First-principles data

[DD-PBE0 on r2SCAN+rVV10 geometries] Al/Ta co-substituted rutile TiO2 (1 Al and 1 Ta per 8 f.u., each replacing one Ti), most stable configuration found, (110)-oriented film coherently strained on RuO2, Cm symmetry (remark: not checked against measurements; for one orientation of the dopants): theoretical VBM–CBM gap = 3.41 eV
[HSE06-D3(BJ)//r2SCAN+rVV10] clean bixbyite In2O3(111), reaction InCl3(en)* + 3 H* (on O) → In vacancy holding 3 H + InCl3(en)(g) (en = ethylenediamine) at a top In atom (originally bonded to 5 O), 1.78 nm² slab cell (remark: not checked against measurements; a state may be metastable; the last uptake includes an O atom's return to its site): etch product desorption energy = 3.75 eV
[HSE06 on r2SCAN geometries] amorphous 2:2:1 indium-gallium-zinc oxide, O atom (bonded to 2 In and 1 Zn at 1.91 to 2.14 Å), melt-quench model no. 7, without defects (remark: such values missed their lab check; a learned potential made the glass): ¹⁷O C_Q = 3.26 MHz
[PBEsol] tetragonal (P42/nmc) HfO2 with Ce on 3.12% of the cation sites, stress-free, one quasi-random Hf31CeO64 cell: pseudocubic lattice parameter, shortest axis = 5.056 Å, intermediate edge length of the pseudocubic cell = 5.056 Å, largest pseudocubic lattice parameter = 5.175 Å
[rev-vdW-DF2 on r2SCAN+rVV10 geometries] one antimony atom on free-standing monolayer 1H-WSe2 with one tungsten vacancy (remark: not checked against measurements; a trap on the path costs more to leave; from below, a trap on the path costs more to leave; assumes that the spin changes freely; leaving the opening costs more): crossing barrier from the upper face to the lower face, with the landed adatom as initial state = 1.15 eV, energy barrier for penetration through the sheet from below, measured from the landing site = 1.15 eV
[HSE06] commensurately strained In0.5Al0.5As on (001) In0.5Ga0.5As, Ga atom (bonded to 4 As at 2.49 Å; 2.2 Å into the In0.5Ga0.5As from the interface) in a stack (remark: one small model of the interface; the alloy is an ordered stand-in): IAO partial charge on Ga in the ground state = 0.11 e
[r2SCAN] low-density amorphous structure of InGaZnO4 at 4.75 grams per cubic centimetre, O atom (bonded to 2 In and 1 Zn; 3.75 Å from the defect) at an O vacancy holding one H (charge +1; as H on metal; the missing O was bonded to 1 Ga and 3 Zn; nearest metals Ga at 1.7 Å, Zn at 2.0 Å, Zn at 2.3 Å, Zn at 2.6 Å and Ga at 3.8 Å) (remark: not checked against measurements; a learned potential made the glass; without the cell's charged background, about 0.2 eV higher per unit of positive charge; with the core hole its sign may differ): initial-state contribution to the O 1s binding energy shift from the average over O atoms in the defect-free film = 0.22 eV, defect-induced initial-state shift in the O 1s binding energy of the same atom = 0.16 eV
[optB88-vdW//rev-vdW-DF2] surface-bound SiHI3 on silicon-terminated tetragonal WSi2(112) (remark: the same calculation in rev-vdW-DF2 missed its lab check on binding energies; a pose with a barely broken bond is lower; some starts fell apart, so it may be short-lived): harmonic-oscillator adsorption free energy at 10 Pa, 200 °C = 0.51 eV, harmonic-oscillator adsorption free energy at 10 Pa, 300 °C = 0.77 eV, harmonic-oscillator adsorption free energy at 10 Pa, 400 °C = 1.04 eV